DFT results

- Zr$_{0.8}$Ti$_{0.2}$O$_{2}$ deposited on GaN: r2SCAN with hybrid band edges (remark: a learned potential made the glass; this method failed a lab check: barrier for electrons) conduction-band offset ΔE$_{c}$ (Zr$_{0.8}$Ti$_{0.2}$O$_{2}$ relative to GaN) 1.092 eV